Simulation summary

We ran r2SCAN on r2SCAN+rVV10 geometries on a surface Ir atom (bonded to 9 Ir, and to S of the adsorbate; 1.1 Å below the adsorbate-free surface's top heavy atom) beside reacted SOCl2 (split into ClOS (on Ir and O) and Cl (on Ir)) on (2×2) phase of fcc-site O on Ir(111) at 1/4 ML coverage (adsorbed at a surface density of 0.98 × 10¹⁴ per cm²) (remark: other products may be lower) and found that its Q_Bader of Ir (ground state) is -0.01 e and its QTAIM charge of Ir in the presence of the core hole, including the hole's charge is -0.17 e.